Calculated properties

At the DFT (PBEsol) level, an α-In2Se3-type monolayer of Al2Se3 at the transition state of uniform reversal with its dipole like the polar form's (4-coordinated metal at the bottom, 6-coordinated metal on top, out-of-plane field D/ε0, positive up, clamped ions) (remark: not checked against measurements) shows an E(2 V/nm) − E<sub>polar</sub>(2 V/nm) of 58.88 meV per 5-atom cell.